Simulation summary

gas-phase dissociative ionization e⁻ + InMe2Et → InMeEt⁺ + CH3 + 2 e⁻ / r2SCAN-D4//ωB97X-D3(BJ) (remark: not checked against measurements) / thermochemical threshold energy at 0 K 8.21 eV
Al3Sc (space group Pm-3m), dissolved La, rich limits set by the pure elements or spontaneous vacancies, ignoring other compounds / PBEsol on r2SCAN geometries (remark: the same calculation in r2SCAN missed its lab check) / equilibrium activation energy of diffusion by Al vacancies, from its most stable site (Al-rich) 5.96 eV / equilibrium activation energy of diffusion by Al vacancies, from its most stable site (Sc-rich) 2.80 eV
amorphous HfO2 on amorphous In3GaZn2O8, Hf atom (bonded to 6 O at 2.00 to 2.23 Å; 0.1 Å into the amorphous HfO2 from the interface) in a stack / r2SCAN ΔSCF on HSE06 geometries (remark: atoms' shifts narrowly missed their lab check; one small model of the interface; the frozen core made Hf's shifts 21% too large in test molecules) / core-level Hf 4f binding-energy shift (relative to the mean line inside the amorphous HfO2) -0.15 eV
a-In<sub>2</sub>O<sub>3</sub> with interstitial H, independent structural model 3 with 180 atoms / DFT-r2SCAN (remark: a learned potential made the glass; not checked against measurements; the RPA puts such levels lower in energy; the trap may ionise in a larger cell) / transition level below conduction band (+1/-1, between each charge's most stable site) -0.80 eV
bare Mo(110), reaction [C2H5O]* + Mo(CO)6 → [C2H5O]Mo(CO)5* + CO at a full inhibitor layer of ethanol (bound by EtOH → C2H5O* + ½ H2; 5.9 per nm²), 1.54 nm² cell / r2SCAN+rVV10 / Bader charge of the reacting O atom at the transition state -1.20 e / Bader charge of the reacting Mo atom at the transition state 1.41 e / Bader charge of the reacting C atom at the transition state 1.04 e
unpassivated silicon (100) in the p(2×2) tilted-dimer structure, C atom (in C6H7; bonded to 3 C, and to Si of the surface) of reacted Pt(MeCp)Me3 (split into C8H13Pt (on Si) and CH3 (on Si)), adsorbate coverage of 0.85 per nm² / r2SCAN+rVV10 (remark: other products may be lower) / shortest bond length C-C 1.48 Å / longest bond length C-C 1.53 Å / bond length C-Si (to the surface) 1.98 Å / height above the adsorbate-free surface's top heavy atom 1.6 Å
Ta_Mo in free-standing monolayer 2H-MoS<sub>2</sub> under 4% biaxial tensile strain / DFT-HSE06 (remark: depends on the cell's size; such values missed their lab check) / transition level above valence band (+1/0) -0.23 eV / transition level below conduction band (+1/0) 1.52 eV / transition level relative to the vacuum level (+1/0) -6.38 eV
vacuum-separated HfO<sub>2</sub> (110) slab containing 6 cation planes and constructed from the tetragonal structure (space group P42/nmc), 3 adsorbed H<sub>2</sub>O per face per 26 Å² surface unit cell, indices based on a 3.6 × 3.6 × 5.2 Å unit cell / r2SCAN+rVV10 (remark: not checked against measurements) / mean cation Bader charge in cation layer 1 (counted from the surface, mean of both faces) 2.70 e / mean cation Bader charge in cation layer 2 (counted from the surface, mean of both faces) 2.66 e / mean cation Bader charge in cation layer 3 (counted from the surface, mean of both faces) 2.67 e
α-cristobalite SiO<sub>2</sub>(101) with 4.9 single Si-OH groups per nm², reaction O-AlMe2* + NH3 → O-AlMe(NH2)* + CH4 (co-reactant's ligand exchange; following O-H* + AlMe3 → O-AlMe2* + CH4; the grafted Al is bonded to one O and one OH of the surface), surface cell area 1.63 nm² / transition-state theory on r2SCAN+rVV10 (remark: this method missed its lab check on barriers) / log10 of the rate of crossing the barrier in s⁻¹ (from the gas at 1 Torr, per free site, 300 °C) 3.6 / log10 of the rate of crossing the barrier in s⁻¹ (from the gas at 1 Torr, per free site, 400 °C) 3.5 / log10 of the rate constant of crossing the barrier in s⁻¹ (from the adsorbed state, 100 °C) 1.4 / log10 of the rate constant of crossing the barrier in s⁻¹ (from the adsorbed state, 200 °C) 3.5 / log10 of the rate constant of crossing the barrier in s⁻¹ (from the adsorbed state, 300 °C) 4.9 / log10 of the rate constant of crossing the barrier in s⁻¹ (from the adsorbed state, 400 °C) 5.8
gas-phase reaction TiCl(OMe)3 → TiCl(OMe)2 + OMe / a collision-limit estimate on ωB97M(2)//PBE0-D3(BJ) (remark: not checked against measurements) / log10 of an upper bound on the high-pressure rate constant in s⁻¹ (200 °C) -23.9 / log10 of an upper bound on the high-pressure rate constant in s⁻¹ (300 °C) -16.2 / log10 of an upper bound on the high-pressure rate constant in s⁻¹ (400 °C) -10.8
Nb–H bond cleavage in adsorbed NbH, leaving Nb* and H*, on NbSi<sub>2</sub>(10-12) with Si termination / harmonic transition-state theory on optB88-vdW//rev-vdW-DF2 (remark: the same calculation in rev-vdW-DF2 missed its lab check on barriers; the surface itself rearranges) / log10 of the forward rate constant in s⁻¹ (200 °C) 7.9 / log10 of the forward rate constant in s⁻¹ (300 °C) 8.8 / log10 of the forward rate constant in s⁻¹ (400 °C) 9.5 / log10 of the backward rate constant in s⁻¹ (300 °C, per site at unit coverages) 8.7
free pair of neutral rhodium and rhenium atoms, state: lowest found, energy reference: free atoms / scalar-relativistic CCSD(T) (remark: not checked against measurements; lacks spin-orbit coupling, which matters here) / interaction energy (1.8 Å apart) 1.021 eV
β-phase Si<sub>3</sub>N<sub>4</sub>(0001) with surface group densities of 6.0 nm⁻² (NH<sub>2</sub>) and 6.0 nm⁻² (NH), reaction N-H* + Ti(NMe2)4 → N-Ti(NMe2)3* + HNMe2 (first ligand exchange), surface cell area 1.50 nm² / r2SCAN+rVV10 / H-N distance at the transition state (a bond that the reaction forms) 1.23 Å / Ti-N distance at the transition state (a bond that the reaction forms) 2.39 Å / N-H distance at the transition state (a bond that the reaction breaks) 1.36 Å / Ti-N distance at the transition state (a bond that the reaction breaks) 2.14 Å / lower bound on the transition state's imaginary frequency 1123 cm-1
4H-SiC (space group P63mc), In on Si's site, 4H polytype, charge 0, spin 1/2, on the hexagonal site of Si, about C1 symmetry, nucleus: Si with 4 C at 1.86 to 1.90 Å, 1.86 Å from the atom with the most spin / r2SCAN on HSE06 geometries / net spin on the atom (in its Voronoi cell) 0.007 electrons
amorphous InGaZnO_x (In/Ga/Zn molar ratio 3/1/1), O atom (bonded to 1 In, 1 Ga and 1 Zn; to 1 In, 1 Ga and 2 Zn without the defect; 3.98 Å from the defect) at interstitial H (charge -1; as a hydroxyl; nearest metals Zn at 2.3 Å, Zn at 2.4 Å, Ga at 2.5 Å, Ga at 2.6 Å and In at 2.6 Å) / DFT-r2SCAN (remark: such values missed their lab check; a learned potential made the glass; it may ionize in a larger cell; metals trap two of the electrons, and in HSE06 such forms are almost never as stable as charge +1) / quadrupole coupling C_Q of ¹⁷O 3.73 MHz / field-gradient asymmetry η 0.45
cubic boron monoarsenide, N<sub>i</sub> center, charge state -1 / PBEsol (partly with r2SCAN force constants) + T-matrix (remark: not checked against measurements; from a small supercell, whose images affect the defect strongly; rough, as an atom is too loosely held to be harmonic; rough, as it relaxed to another structure than r2SCAN's; that move may be an artifact of one k-point; rough, as its distortion may be an artifact of one k-point) / resonant phonon-scattering frequency 2.6 THz